First-principles data

compound, symmetry, system, theory, remark, result
electron-attachment-induced cleavage of vapor-phase SeOF₂ into neutral SeOF and the atomic fluorine anion, -, -, r2SCAN-D4//ωB97X-D3(BJ), not checked against measurements, thermochemical threshold at 0 K 0.43 eV
β-Si3N4, P63/m, "O on N's site, 2c (on the threefold axis) N site, charge -1, no free-carrier scattering, 1e20 defects/cm³, 300 K, relaxation-time approximation", HSE06 (partly with r2SCAN force constants) + T-matrix and Boltzmann transport, the same calculation in r2SCAN missed its lab check on dopants that give free carriers; the defect's scattering is probably a little low; this method makes the pure crystal's conductivity far too high, frequency below which phonons carry 50% of the heat 3.5 THz; phonon MFP at 50% thermal conductivity accumulation 390 nm
bulk LaF3, P-3c1, etch reaction LaF3(s) + CH3OH(g) → LaF2(OCH3)(g) + HF(g), ωB97M-V//r2SCAN+rVV10, only r2SCAN+rVV10 has a lab check's verdict, "overall reaction energy, normalized per atom removed 5.37 eV"
"hydroxylated monoclinic ZrO2(-111), with 4.5 bridging OH per nm²", -, "reaction Zr(NMe2)4 → Zr(NMe2)3* + NMe2* (Zr(NMe2)4 = tetrakis(dimethylamido)zirconium) at a full inhibitor layer of (dimethylamino)trimethylsilane (bound by SiMe3(NMe2) + H* → SiC3H9* + C2H7N; 3.0 per nm²), 1.33 nm² cell", rev-vdW-DF2//r2SCAN+rVV10, "not checked against measurements; a higher saddle may lie on the way; from a constrained structure, not a true saddle", "apparent barrier (transition state vs. separated reactants) 3.11 eV; activation energy Ea referenced to the adsorbed state 3.75 eV; shift of the transition-state energy by the inhibitor, inhibited less uninhibited surface, each at its best site 4.16 eV"